Computed values

rev-vdW-DF2 predicts that PbTe3S in Cm has an avg. 1NN shell distance (Pb site) of 3.254 Å.